Calculated properties

Crystal; Space group; Method; Result
Hf2TiSe5S; Cm, No. 8; rVV10; volume 24.4 Å³/atom
AuIrS2; R-3m, No. 166; DFT (r2SCAN); "density 9.792 g/cm³; mean distance to the nearest neighbour 2.319 Å; lattice constant a 3.581 Å; lattice constant c 20.76 Å; mean distance from the Au site to its 2 nearest neighbours 2.303 Å"